First-principles data

Within r2SCAN, ilmenite silver antimonate is found to have an ion-clamped dielectric constant (r²SCAN) of 4.30. Within r²SCAN+U, a Sr₂CrTaO₆(2 1 1) slab (space group Fm3̄m) is found to have a surface energy per unit area of 1.75 J/m2. Within HSE06, ZnBe3Te4 (space group P-43m) is found to have a κph(300 K) along a from HSE06 Boltzmann transport calculations of 25.61 W m⁻¹ K⁻¹, a κL along b at 300 K (BTE, HSE06) of 25.61 W m⁻¹ K⁻¹, a lattice thermal cond. κ_latt ∥ c (T = 300 K, HSE06, Boltzmann eq.) of 25.61 W m⁻¹ K⁻¹, a thermal-conductivity-weighted median phonon mean free path at 300 K from HSE06 BTE calculations of 161.7 nm, an average lattice thermal conductivity without isotope scattering at 300 K from the Boltzmann transport equation using HSE06 of 29.06 W m⁻¹ K⁻¹ and a Γ_4ph/Γ_total of heat-carrying modes (300 K, BTE, HSE06) of 8.2 %. Within Boltzmann equation in r²SCAN, with Fe's mass set to 27, orthorhombic lanthanum orthoferrite (space group Pnma) (temperature: 300, grain: 20, mass of: Fe, mass: 27.0) is found to have a r²SCAN BTE mode-averaged phonon linewidth normalized by frequency at 300 K with mass substitution on one element of 3.34 %, a wave-like tunneling fraction of the lattice thermal conductivity at 300 K from the Boltzmann transport equation in r2SCAN with the mass of one element altered of 15.79 %, a four-phonon contribution to the total scattering rate of heat-carrying phonons at 300 K with one element's mass modified (BTE, r2SCAN) of 7.0 % and a Λ50 at 300 K (phonon BTE, r2SCAN, mass of one element changed) of 38.4 nm. cesium dithionate (space group P6₃mc) was studied in r2SCAN, where its formation energy per atom equals -1.78 eV/atom. Within r2SCAN, YCoSi₂ (space group Cmcm) is found to have an electrical resistivity due to phonon scattering at 300 K in the direction of highest conductivity (r²SCAN plus any spin-orbit coupling correction) of 16.05 uOhm cm. Within r2SCAN, a KEr₄Ge₄(0 1 1) slab (space group Pnma) is found to have a work function φ of 2.88 eV. monoclinic yttrium oxytungstate was studied in strained cells' stresses (r²SCAN), where its P-wave modulus (AMSET input) equals 271 GPa. Within Boltzmann equation in the hybrid HSE06, CuAlSeS (space group I2₁2₁2₁) is found to have a relative coherence contribution to the lattice thermal conductivity at 300 K (BTE, HSE06) of 3.00 %, a max-to-min anisotropy ratio of the phonon thermal conductivity at 300 K from HSE06 BTE calculations of 1.10, a smallest principal value of the HSE06 BTE lattice thermal conductivity tensor at 300 K of 4.63 W m⁻¹ K⁻¹, a HSE06 mean relative line width of the phonon modes at 300 K from the Peierls-Boltzmann equation of 2.90 % and an orientation-averaged phonon thermal conductivity at 300 K calculated with the HSE06 hybrid functional of 4.91 W m⁻¹ K⁻¹. RbLa₂Ti₂TaO₁₀ (space group P4mm) was studied in r2SCAN, where its calculated min. direct gap equals 2.72 eV. Within r2SCAN, La2Ir3Ge5 (space group Ibam) is found to have a magnetization M of 0.00 μ_B/atom. SrCaW₂O₈ (space group I4̄) was studied in r2SCAN, where its shear modulus equals 36 GPa and its E-modulus equals 94 GPa.